Calculated properties

HSE06 gives N_O in cubic In2Ge2O7 (position 8a, x/a = 0.12, y/b = 0.12, z/c = 0.12) (remark: further charges may be stable) a trap level Et − Ev (+/0) of 0.48 eV, a trap depth Ec − Et (+/0) of 2.61 eV, a trap level Et − Ev (0/-) of 0.57 eV and a trap depth Ec − Et (0/-) of 2.52 eV.

r2SCAN gives the (0001) surface of ScInO3 [R-3, rhombohedral] (In-terminated, with 3 O beneath) an offset of the empty surface band minimum below the bulk CBM of 0.30 eV and a tensile surface stress τ averaged over in-plane directions of -2.3 N/m.

r2SCAN with HSE06 band edges predicts that Co_Al in Ca3AlP3 [Pnma, orthorhombic] (in the growth environment that most promotes this defect) has a ΔHf (EF = E_VBM + Eg/2) of 0.98 eV.

r2SCAN predicts that the (01-1) surface of Y4Zr3O12 [P-1] (ending in O over O, O, O and O) has a surface energy per unit area of 1.05 J m⁻².

HSE06 predicts that the (001) surface of MnP2O6 [C2/c] (ending in 2 O over O and P, from the bulk band edges) has an EA of 2.43 eV.

r2SCAN gives the (11-1) surface of CuAlSeS [Cc, monoclinic] (Cu-terminated, with S beneath, from the bulk band edges) an ionization energy of 5.33 eV.

r2SCAN+U+rVV10 gives Mo3SeBr7 [P3m1, trigonal] a formation energy of -0.82 eV atom⁻¹.

HSE06 gives Co_Te in BaTeS3 [Pnma, orthorhombic] a trap level Et − Ev (2+/+) of 0.88 eV, a trap depth Ec − Et (2+/+) of 1.80 eV, a trap level Et − Ev (+/-) of 1.12 eV, a trap depth Ec − Et (+/-) of 1.56 eV, a trap level Et − Ev (-/2-) of 1.44 eV and a trap depth Ec − Et (-/2-) of 1.24 eV.

HSE06 gives C on Al's site next to F on O's site in alpha-Al2O3 [R-3c] (remark: C_Al–F_O(-4) can rearrange into a lower defect; C_Al–F_O(-4) has rearranged away from the named sites; C_Al–F_O(-4) may not be converged; C_Al–F_O can rearrange into a lower defect; the host may rearrange around C_Al(-3)) an E_bind for EF at the CBM (energy cost of separating the pair) of 5.60 eV.

r2SCAN+rVV10 predicts that C7H12AgNO3S [C2, monoclinic] has a monolayer thickness t (top to bottom atomic plane) of 14.32 Å, a layer-to-layer distance in the crystal of 13.14 Å and a shortest interlayer contact distance d_min of 2.34 Å.

r2SCAN predicts that the (111) surface of TaW [Fd-3m, cubic] (Ta-terminated, with W beneath) has an electron work function of 3.77 eV.

r2SCAN predicts that the (112) surface of Ta2Ge [I4/mcm, tetragonal] (Ta-terminated, with Ta2Ge2 beneath) has a displacement of surface tantalum atoms away from the middle of the slab of -0.55 Å.

r2SCAN gives the (100) surface of RhSn2 [I4/mcm, tetragonal] (Sn-terminated, with Rh beneath) a displacement of surface tin atoms away from the middle of the slab of 0.01 Å.

r2SCAN predicts that the (100) surface of BaAuGa [P213] (ending in Ga over Ba) has a surface energy per unit area of 0.82 J m⁻².

r2SCAN with HSE06 band edges gives a substitutional Er impurity at the Cu site in tetragonal CuMg$_{2}$AlSe$_{4}$ (copper magnesium aluminum selenide) [I$\bar{4}$2m, no. 121] a zero-phonon line for hole capture in charge state +1 of 1.77 eV, a reorganization energy for hole capture by the q = +1 defect of 0.25 eV, an average phonon energy for hole capture in charge state +1 of 34 meV, a HR factor S, lower limit (h⁺ capture, charge state +1) of 7.4, a classical barrier for nonradiative hole capture in charge state +1 of 2.36 eV and an emission maximum assuming radiative hole capture by a center of charge +1 of 1.53 eV.

HSE06 gives the (001) surface of Cr(SO4)F [C2/c, monoclinic] (terminated by a half-occupied layer of Cr, with O beneath, from the bulk band edges) an EA of 5.63 eV.